DFT results

When Mg3Zn3S4Se2 (No. 156) (uniaxial [1-100] strain of +2%) is calculated with r²SCAN, the orientationally averaged effective hole mass (harmonic average) is 0.496 m₀, the strain-induced change in total energy is 1.924 meV/atom and the tension-positive uniaxial stress is 1.424 GPa. When CuCd2ScTe4 (No. 121) is calculated with LDA, the orientationally averaged effective hole mass (harmonic average) is 1.644 m₀. When BaSiO3 (barium metasilicate) (No. 221) (at the lattice parameters of SrSiO3) is calculated with r²SCAN (remark: doubtful), the orientationally averaged effective hole mass (harmonic average) is 0.688 m₀. We ran optB88-vdW on C7H5Br2NO2 (No. 2) (uniaxial [001] strain of -1%) and found that its orientationally averaged effective hole mass (harmonic average) is 2.928 m₀. We ran AM05 on LiLuO2 (No. 141) and found that its orientationally averaged effective hole mass (harmonic average) is 0.865 m₀. We ran r²SCAN on AlGaS3 (No. 25) (at the lattice parameters of AlGaSe3) and found that its orientationally averaged effective hole mass (harmonic average) is 1.324 m₀. We ran PBEsol on FeSbSe (P21/c) (+2.4% biaxial strain in the (001) plane) and found that its orientationally averaged effective hole mass (harmonic average) is 0.893 m₀, its strain-induced change in total energy is 18.06 meV/atom and its avg. in-plane stress (+ = tension) is 6.627 GPa. We ran BEEF-vdW on ordered BaYO2I0.5Br0.5 (No. 99) and found that its orientationally averaged effective hole mass (harmonic average) is 2.854 m₀.